DFT results

Within RPBE ΔSCF on r2SCAN+rVV10 geometries, a Cu atom (in C10H14CuO4; bonded to 2 O and C, and to 3 Cu of the surface) of the adsorbed product of the step Cu(acac)2 → Cu(acac)* + acac* on bare Cu(111) slab (surface coverage 1.14 nm⁻²) (remark: its lab check passed, but had no case like this; the product may have lower forms; less sure for a transition metal in a compound) is found to have a core-level Cu 2p3/2 binding energy (from the Fermi level, calibrated to one measured line) of 931.88 eV and a core-level Cu 2p3/2 binding-energy shift (relative to the substrate's own line) of -0.93 eV.